First-principles data

PET-OMAD-S+D3(BJ) (machine-learned potential) run on Al1 Bi1 In1 Sb1 (Pmm2) (remark: without LO-TO splitting) finished: top optical phonon = 300 cm⁻¹
DFT-LDA run on Ge1 Sn9 (R3m), +3% biaxial strain in the (0001) plane, other dimensions held finished: density of states within about 0.2 eV of the Fermi level = 0.069 states/eV per atom, energy relative to the unstrained cell = 19.47 meV/atom, mean in-plane stress, positive in tension = 2.976 GPa
r²SCAN run on As1 Rh1 Zr1 (F-43m) finished: hole mass (harmonic mean over directions) = 0.334 m_e
HISS run on hexagonal vanadium disilicide finished: calculated band gap = 0.00 eV [measured: band gap = 0 eV (a metal, no gap)]
r²SCAN run on Hf2 N2 Ta1 (R3m) finished: energy of formation = -1.24 eV per atom
GGA-PBEsol run on Ge1 Li1 P1 (R3m) finished: volume = 22.8 Å³ per atom
GGA-PBEsol run on Hf2 Pt9 Ti1 (P-3m1), -2.25% biaxial strain in the (0001) plane finished: lowest optical phonon at the zone centre (negative if imaginary) = 76.30 cm⁻¹
rVV10 run on Cl6 La1 Y5 (Cm) finished: volume = 28.7 Å³ per atom